Calculated properties

DFT (PBEsol) gives Li_Zn in O1 Zn1 (in the q = -1 charge state) a minimum principal value of the onsite force-constant tensor Φ_ii of the lithium atom of 4.4 eV/Å², an on-site force constant of Li along the intermediate principal axis of 4.7 eV/Å² and an on-site force constant of Li along the stiffest direction of 4.7 eV/Å². DFT (PBEsol) predicts that Li_C in 4H-SiC (4H, Li_C(k), q = -1, Li atom relaxed off-site, akin to an Li_i–vacancy complex) (remark: from a small supercell, whose images affect the defect strongly) has a minimum principal value of the onsite force-constant tensor Φ_ii of the lithium atom of 5.6 eV/Å², an on-site force constant of Li along the intermediate principal axis of 11.4 eV/Å² and an on-site force constant of Li along the stiffest direction of 11.4 eV/Å².